Calculated properties

1. Ca6SnSiO2 [No. 123]: AM05 formation energy referenced to the Pm-3m phases of Ca3SnO and Ca3SiO 3.196 meV/atom